crystal & symmetry & case & theory & remark & surface energy [J/m2] \\
\hline
TiAs2 & Pnnm & (010) surface, 9.8 Å film & DFT (LDA) & doubtful: it includes the strain energy of another functional's geometry & 1.30 \\
orthorhombic Y$_2$AlSi$_2$(100) surface & Immm & 8.1 Å thick & DFT (PBEsol) & - & 1.58 \\
HP3-silicon(IV) sulfide(110) surface & - & 7.6 Å thick & DFT (PBEsol) & - & 0.70 \\
orthorhombic PtAgCu$_2$(110) surface & Pmm2 & 8.8 Å thick & DFT (r2SCAN) & - & 1.28 \\
monoclinic InGaO$_3$(100) surface & C2/m & 6.4 Å thick & MACE-MPA-0 (machine-learned potential) & - & 0.38 \\
α-diplatinum silicide(100) surface & - & 9.9 Å thick & PET-OMat-S (machine-learned potential) & - & 1.45 \\
hexagonal InAlO$_3$(10-10) surface & P6$_3$/mmc & 11.3 Å thick & SevenNet-0 (machine-learned potential) & - & 0.83 \\
tetragonal Ga2AlBi3 intermetallic & I-4m2 & (100) face, slab thickness = 6.7 Å & MACE-MPA-0 (machine-learned potential) & - & 0.30 \\